Formula, Symmetry, Theory, Magnetization M [μ_B/atom]
Cl6KNiY, "P312, trigonal", r2SCAN meta-GGA, 0.22